Computed values

With r2SCAN meta-GGA, we obtain for BiCFO3 (space group P-62m) an electron band mass of 0.98 mₑ.
With r²SCAN+U+rVV10, we obtain for CdI2-type CoI2 an electron band mass of 12.00 mₑ.